First-principles data

double perovskite WCoBa2O6 (+1.5% biaxial strain in (001), no Poisson relaxation) was studied in GGA-PBEsol, where its mean nearest-neighbour distance equals 2.140 Å, its min. Ba–1NN distance equals 2.859 Å and its longest Ba bond length in the first coordination shell equals 2.879 Å. Within GW (G0W0@PBE), wurtzite GaN [P6<sub>3</sub>mc] ([1-100] axis strained uniaxially by +2%) is found to have a calculated band gap E<sub>g</sub> of 2.39 eV. Measurements on unstrained GaN (P63mc) find a band gap of 3.39 eV (bulk). A two-dimensional (2D) nanosheet of ordered In<sub>0.75</sub>Ga<sub>0.25</sub>Te (biaxial in-plane strain ε = +3%) was studied in HSE06@PBE, where its calculated band gap E<sub>g</sub> equals 1.32 eV. CoNiSb<sub>6</sub> [C2/m] was studied in GGA-PBE, where its lattice parameter along the a axis equals 12.95 Å, its lattice parameter b equals 9.172 Å, its lattice parameter c equals 9.173 Å and its ∠(a, c) of the conventional cell equals 134.8 deg. Within GGA-PBEsol, Li<sub>3</sub>Co<sub>2</sub>VO<sub>6</sub> [C2/m] ([010] axis strained uniaxially by -2%) is found to have a longest V bond length in the first coordination shell of 1.979 Å and a mean ε<sub>trans</sub> of 0.509 %. Within revTPSS, Ti [Im-3m] is found to have an electronic density of states at the Fermi level N(E<sub>F</sub>) of 2.064 states/eV per atom and an average v<sub>F</sub> of 3.121 10⁵ m/s. Ge<sub>2</sub>Sn [I4/mmm] was studied in LDA, where its DOS near E<sub>F</sub> (about ±0.2 eV) equals 0.539 states/eV per atom. Within MACE-MPA-0+D3(BJ) (machine-learned potential), GaAlO3 [R32] (R32 order with 71% unlike pairs) is found to have a formation enthalpy of -2.66 eV per atom. Within AM05, Ta<sub>5</sub>Al<sub>2</sub>C<sub>3</sub> [R-3m] (at a pressure of 8 GPa) is found to have a DOS near E<sub>F</sub> (about ±0.2 eV) of 0.180 states/eV per atom. Sc<sub>2</sub>AlN<sub>3</sub> [I-4m2] was studied in GGA-PBEsol, where its ρ equals 3.402 g/cc, its mean nearest-neighbour distance equals 2.012 Å, its lattice parameter along the a axis equals 3.312 Å, its lattice parameter c equals 14.14 Å and its mean bond length between the Sc site and its 4 nearest neighbours equals 2.081 Å. Within r²SCAN+D4, ordered Cd<sub>0.25</sub>Zn<sub>0.75</sub>Se<sub>0.5</sub>Te<sub>0.5</sub> [Pm] (at a pressure of 1.5 GPa) is found to have a volume of 26.0 A^3/atom. Zr<sub>4</sub>CoSi [P4/mcc] was studied in GGA-PBE, where its largest local magnetic moment (spin contribution) equals 0.000 Bohr magnetons.